First-principles data

Compound, Space group, measured, Theory, Remark, Result
perovskite dysprosium orthogallate, -, -, DFT (r2SCAN), -, average atomic basin volume of dysprosium from Bader analysis 12.8 Å^3; average atomic basin volume of gallium from Bader analysis 6.8 Å^3; average atomic basin volume of oxygen from Bader analysis 11.7 Å^3
Y-Ag-Zn compound Y3Ag2Zn, "P4/mmm, tetragonal", -, DFT (r2SCAN), "metallic, and in good metals electrons carry most of the heat", ratio of bulk modulus to shear modulus 2.13; speed of sound (longitudinal) 4.18 km s⁻¹; transverse elastic wave velocity v_t 2.24 km s⁻¹; average elastic wave velocity v_m 2.51 km s⁻¹; Debye temperature T_D 261 K; minimal lattice thermal conductivity (k_min) 0.59 W/m-K
V5Si3, I4/mcm, formation enthalpy = -395 kJ/mol, DFT (r2SCAN), -, formation energy from the elements -0.62 eV per atom
hafnium copper silicide (HfCuSi), "Pnma, orthorhombic", -, DFT (r2SCAN), -, reflectance at 450 nm 45 %; reflectance at 550 nm 50 %; reflectance at 633 nm 48 %; reflectance at 650 nm 48 %
Y3Co4B4N3, "I4/mmm, tetragonal", -, DFT (r2SCAN), -, imaginary part of the dielectric constant due to interband transitions at 0.5 eV 22; imaginary part of the dielectric constant due to interband transitions at 0.75 eV 22; imaginary part of the dielectric constant due to interband transitions at 1 eV 29; imaginary part of the dielectric constant due to interband transitions at 1.25 eV 31; imaginary part of the dielectric constant due to interband transitions at 1.5 eV 22; imaginary part of the dielectric constant due to interband transitions at 2 eV 14
cerium zirconium fluoride (CeZrF7), "P21, monoclinic", -, r²SCAN+U shifted to the HSE06 gap, -, absorption threshold for vertical transitions at α = 1 μm⁻¹ 5.11 eV; computed energy difference ΔE (absorption onset minus band gap) 0.66 eV; absorption threshold for vertical transitions at α = 10 μm⁻¹ 9.66 eV; direct optical absorption coefficient α at λ = 589 nm 0.00 per μm; maximum theoretical PV efficiency for a 0.5-micrometer-thick absorber (direct absorption only) 0.0 %
Ti4GaSiN2, P-6m2, -, DFT (r2SCAN), -, minimum Ti–N interatomic distance 2.07 angstrom; minimum Ti–Si interatomic distance 2.64 angstrom; minimum Ti–Ga interatomic distance 2.77 angstrom
SC16 gallium(III) arsenide, -, -, DFT (r2SCAN), -, partial DOS of Ga 4s states at E_F per eV and Ga atom 0.00; partial DOS of Ga 4p states at E_F per eV and Ga atom 0.001; partial DOS of As 4s states at E_F per eV and As atom 0.00; partial DOS of As 4p states at E_F per eV and As atom 0.003
MnIn2SbSe6, "C2/c, monoclinic", -, r²SCAN+rVV10, -, DOS at E_F with SOC 0.31 per eV per atom
niobium nickel phosphide (NbNiP2), "Pnma, orthorhombic", -, DFT (r2SCAN), -, average QTAIM charge of Nb 1.38 e; average QTAIM charge of Ni 0.10 e; average QTAIM charge of P -0.74 e
At2Br, "C2, monoclinic", -, r²SCAN shifted to the HSE06 gap + spin-orbit coupling, -, RI (long-wavelength limit) 3.16; electronic dielectric constant 9.99; refractive index at a wavelength of 589 nm 3.55; double refraction at long wavelengths 1.792; birefringence (λ = 589 nm) 2.382; absorption threshold for vertical transitions at α = 1 μm⁻¹ 1.19 eV
RhSi3P2, "P1, triclinic", -, r²SCAN + spin-orbit coupling, -, SOC-induced valence-band spin splitting 14 meV; conduction-band spin splitting Δ_c 0.00 meV; conduction band spin splitting parameter α_c 0.08 eV Å